{"formula": "InSbSeTe2", "sg": "C2/m", "case": "+1% [010] uniaxial strain", "xc": "optB88-vdW", "energy relative to the unstrained cell [meV/atom]": 0.495, "uniaxial stress, positive in tension [GPa]": 0.493}
{"formula": "Cs2Pb2I2Cl3Br", "sg": "Amm2", "case": "[100]–[001] shear strain: +5.4%", "xc": "PBEsol", "energy relative to the unstrained cell [meV/atom]": 1.305, "shear stress [GPa]": 0.209}
{"formula": "half-Heusler ZrCoBi", "case": "+1% [110] uniaxial strain", "xc": "AM05", "energy relative to the unstrained cell [meV/atom]": 0.935, "uniaxial stress, positive in tension [GPa]": 1.604}
{"formula": "SrCuSeF", "sg": "P4/nmm", "case": "-2% [110] uniaxial strain", "xc": "r²SCAN", "energy relative to the unstrained cell [meV/atom]": 1.532, "uniaxial stress, positive in tension [GPa]": -1.366}
{"formula": "BaTiP2S8", "sg": "P-3", "case": "+4.5% biaxial strain in the (0001) plane, other dimensions held", "xc": "PBEsol", "energy relative to the unstrained cell [meV/atom]": 22.80, "mean in-plane stress, positive in tension [GPa]": 3.371}
{"formula": "CsRbNaAlH6", "sg": "F-43m", "case": "+1% biaxial strain in the (001) plane", "xc": "LDA", "energy relative to the unstrained cell [meV/atom]": 0.537, "mean in-plane stress, positive in tension [GPa]": 0.594}
{"formula": "YSc2AlN4", "sg": "Cmmm", "case": "+2.4% biaxial strain in the (010) plane", "xc": "PET-OMat-S (machine-learned potential)", "energy relative to the unstrained cell [meV/atom]": 11.35, "mean in-plane stress, positive in tension [GPa]": 6.112}
{"formula": "CZTSe", "sg": "I-42m", "case": "biaxially strained by +2% in the (110) plane, cell otherwise fixed", "xc": "r²SCAN", "energy relative to the unstrained cell [meV/atom]": 8.291, "mean in-plane stress, positive in tension [GPa]": 2.743}
{"formula": "hexagonal lithium peroxide", "sg": "P63/mmc", "case": "biaxially strained by +2% in the (11-20) plane, cell otherwise fixed", "xc": "PBEsol", "energy relative to the unstrained cell [meV/atom]": 3.531, "mean in-plane stress, positive in tension [GPa]": 3.357}
{"formula": "In5NP2As2", "sg": "R3m", "case": "(0001) in-plane biaxial strain of -1.6%", "xc": "PBEsol", "energy relative to the unstrained cell [meV/atom]": 4.890, "mean in-plane stress, positive in tension [GPa]": -2.067}
{"formula": "potassium tin selenide K2SnSe3", "sg": "P-1", "case": "(001) in-plane biaxial strain of -1%", "xc": "PBEsol", "energy relative to the unstrained cell [meV/atom]": 0.477, "mean in-plane stress, positive in tension [GPa]": -0.232}
{"formula": "BaLaS2F", "sg": "P4/nmm", "case": "(100) in-plane biaxial strain of +0.5%", "xc": "r2SCAN+D4", "energy relative to the unstrained cell [meV/atom]": 0.403, "mean in-plane stress, positive in tension [GPa]": 0.495}
{"formula": "BiSbSeTe2", "sg": "P2/m", "case": "-1.5% uniaxial strain along [010]", "xc": "r2SCAN+D3(BJ)", "energy relative to the unstrained cell [meV/atom]": 1.447, "uniaxial stress, positive in tension [GPa]": -0.968}
{"formula": "Al2AsSb", "sg": "P3m1", "case": "(0001) in-plane biaxial strain of -0.5%", "xc": "MACE-MPA-0 (machine-learned potential)", "energy relative to the unstrained cell [meV/atom]": 0.468, "mean in-plane stress, positive in tension [GPa]": -0.580}
{"formula": "KSr2O6I", "sg": "R-3", "case": "(11-20) in-plane biaxial strain of -1.5%", "xc": "SevenNet-l3i5 (machine-learned potential)", "energy relative to the unstrained cell [meV/atom]": 2.010, "mean in-plane stress, positive in tension [GPa]": -1.346}
{"formula": "In4N3As", "sg": "P3m1", "case": "-2.4% [0001] uniaxial strain", "xc": "PBEsol", "energy relative to the unstrained cell [meV/atom]": 4.659, "uniaxial stress, positive in tension [GPa]": -3.349}
{"formula": "SiGe3", "sg": "R3m", "case": "biaxially strained by +3% in the (0001) plane, cell otherwise fixed", "xc": "PBEsol", "energy relative to the unstrained cell [meV/atom]": 21.87, "mean in-plane stress, positive in tension [GPa]": 4.914}
{"formula": "GaAl2P3", "sg": "I-4m2", "case": "+2.4% uniaxial strain along [001]", "xc": "GFN1-xTB (tight binding)", "energy relative to the unstrained cell [meV/atom]": 2.678, "uniaxial stress, positive in tension [GPa]": 1.690}
{"formula": "tantalum arsenide", "sg": "I41md", "case": "+1.5% [001] uniaxial strain, lateral dimensions fixed", "xc": "SevenNet-0+D3(BJ) (machine-learned potential)", "energy relative to the unstrained cell [meV/atom]": 2.222, "uniaxial stress, positive in tension [GPa]": 2.705}
{"formula": "GeSi2", "sg": "I-4m2", "case": "(001) in-plane biaxial strain of -1%", "xc": "LDA", "energy relative to the unstrained cell [meV/atom]": 2.110, "mean in-plane stress, positive in tension [GPa]": -1.664}
{"formula": "intermetallic PtNiCuAl3", "sg": "P3m1", "case": "+2.4% [1-100] uniaxial strain", "xc": "PBEsol", "remark": "doubtful", "energy relative to the unstrained cell [meV/atom]": 2.186}
{"formula": "NiPtCu8", "sg": "P4/m", "case": "-0.8% biaxial strain in the (001) plane", "xc": "EAM (force field)", "energy relative to the unstrained cell [meV/atom]": 0.729, "mean in-plane stress, positive in tension [GPa]": -1.282}
{"formula": "MgCd2S3", "sg": "Immm", "case": "+3% shear strain between [010] and [001]", "xc": "PBEsol", "energy relative to the unstrained cell [meV/atom]": 2.033, "shear stress [GPa]": 1.138}
{"formula": "TaP", "sg": "I41md", "case": "-1.6% biaxial strain in the (001) plane", "xc": "Hartree-Fock+SOC", "energy relative to the unstrained cell [meV/atom]": 14.58, "mean in-plane stress, positive in tension [GPa]": -9.686}